{"formula": "Hf1 Ni2 Si2", "sg": "I4/mmm, #139", "xc": "HISS", "density of states N(E) averaged over approximately EF ± 0.2 eV [states/eV per atom]": 0.299}